- spinel Ni₃O₄: r2SCAN+U quasi-static Q_LSPR (−ε1/ε2) at 633 nm 0.09
- Co₇Ir in Fm3̄m: DFT-r2SCAN quasi-static Q_LSPR (−ε1/ε2) at 633 nm 0.39